DFT results

[r²SCAN] PdZr6Te2 in P-62m, hexagonal: colour CIELAB (L*) = 79, colour CIELAB (a*) = 0.00, colour CIELAB (b*) = 6, colour CIELAB (C*) = 6